Simulation summary

DFT-PBEsol run on AuGaS2 in P42/m, on the lattice of AuAlS2 (remark: without LO-TO splitting) finished: highest phonon wavenumber at q = 0 (without LO–TO splitting) = 377 cm^-1
PET-OMat-S (machine-learned potential) run on La2Ni in No. 140 finished: lowest q = 0 optical phonon frequency ν_opt (minus sign if imaginary) = -31.65 cm^-1
DFT-HSE06 run on ZnCd3SSe2Te in No. 8, +3% uniaxial strain along [010] finished: longest Te bond length in the first coordination shell = 2.823 Å, mean transverse strain ε_trans = -0.983 %
DFT-r2SCAN run on baddeleyite-type TiO2 finished: mean distance d_avg of the 7 nearest atoms from the Ti site = 2.026 Å